P at the Σ3 (111)[1-10] symmetric tilt grain boundary in bcc W, most stable site, one solute atom per 0.70 nm² | DFT-r2SCAN | distance from the P solute to the nearest W atom 2.24 Å | atoms-in-molecules (AIM) charge of the P solute atom -1.04 e | Voronoi atomic volume of segregated P 13.4 Å3